Simulation summary

Within DFT (r2SCAN), AlFe8(10-11) surface (R-3, #148) (slab: large) is found to have a r²SCAN ΔE_ads(F) of -1.594 eV.

The (10-10) surface of GaTi3N2 (P63/mmc) was studied in DFT (r2SCAN), where its r²SCAN ΔE_ads(F) equals -2.045 eV.

The (010) surface of Ce2Ta3O8Se2 (Pnnm) was studied in DFT (r2SCAN), where its r²SCAN ΔE_ads(F) equals -2.41 eV.

Within DFT (r2SCAN), Hf2CN(10-14) surface (R-3m, #166) (slab: large) is found to have a r²SCAN ΔE_ads(F) of -2.033 eV.

Within DFT (r2SCAN), the (10-10) surface of Zr9W4B (P63/mmc) is found to have a r²SCAN ΔE_ads(F) of -3.143 eV.

ZnZr6N (P-1, #2) was studied in DFT (r2SCAN) (remark: −2.94 eV and −3.22 eV on other faces), where its r²SCAN ΔE_ads(F) equals -2.926 eV.

Within DFT (r2SCAN), HfNiGe (Pnma) (remark: −2.01 eV on another face) is found to have a r²SCAN ΔE_ads(F) of -2.65 eV.

Within DFT (r2SCAN), ε-copper(I) antimonide(001) surface is found to have a r²SCAN ΔE_ads(F) of -0.271 eV.

Within DFT (r2SCAN), the (10-10) surface of ZnTi3N2 (P63/mmc) is found to have a r²SCAN ΔE_ads(F) of -2.722 eV.

Within DFT (r2SCAN), the (31-1) surface of Zr4BN2 (C2/m) (slab: large) is found to have a r²SCAN ΔE_ads(F) of -2.581 eV.

The (001) surface of molybdenum monoboride (MoB) (I41/amd, #141) (slab: large) was studied in DFT (r2SCAN), where its r²SCAN ΔE_ads(F) equals -0.83 eV.

AgCu4Dy(111) surface (F-43m, #216) was studied in DFT (r2SCAN), where its r²SCAN ΔE_ads(F) equals -2.212 eV.